Simulation summary

PBEsol on HSE06 geometries run on 4H-carborundum (space group P63mc), pair made of a phosphorus substitutional on silicon and a vacancy on the silicon sublattice, 4H polytype, charge -2, spin 1/2, on the hexagonal site of Si and the quasi-cubic site of Si, about C1 symmetry finished: summed spin population Σρ(C) = 0.93 electrons, summed spin population Σρ(P) = 0.00 electrons, summed spin population Σρ(Si) = 0.07 electrons
r2SCAN on HSE06 geometries run on alpha-quartz silicon dioxide, carbon substitutional on oxygen, charge state 0, total spin 1, approximate point group C1 finished: summed spin population Σρ(C) = 1.70 electrons, summed spin population Σρ(O) = 0.22 electrons, summed spin population Σρ(Si) = 0.08 electrons
r2SCAN on HSE06 geometries run on C (carbon) (space group Fd-3m), substitutional copper, spin-3/2 center with charge 0 and near-Td symmetry finished: summed spin population Σρ(C) = 2.28 electrons, summed spin population Σρ(Cu) = 0.71 electrons
r2SCAN on HSE06 geometries run on monoclinic ZrO2 (space group P21/c), C on O's site, charge +2, spin 1, on the O site with 3 Zr at a mean 2.09 Å, about C1 symmetry (remark: this charge is never the stable one; the ground state is unsure) finished: summed spin population Σρ(C) = 1.19 electrons, summed spin population Σρ(O) = 0.52 electrons, summed spin population Σρ(Zr) = 0.29 electrons
PBEsol on HSE06 geometries run on β-trisilicon tetranitride (space group P63/m), pair made of a carbon substitutional on nitrogen and a germanium substitutional on silicon, q = 0, S = 1/2, 3-fold coordinated N site with a mean Si–N distance of 1.73 Å, approximate Cs symmetry finished: summed spin population Σρ(C) = 0.67 electrons, summed spin population Σρ(Ge) = 0.01 electrons, summed spin population Σρ(N) = 0.27 electrons, summed spin population Σρ(Si) = 0.05 electrons
DD-PBE0 on HSE06 geometries run on diamond cubic elemental silicon, pair made of substitutional carbon and substitutional platinum, -1 charge state, S = 1/2, symmetry close to Cs finished: summed spin population Σρ(C) = 0.02 electrons, summed spin population Σρ(Pt) = 0.22 electrons, summed spin population Σρ(Si) = 0.76 electrons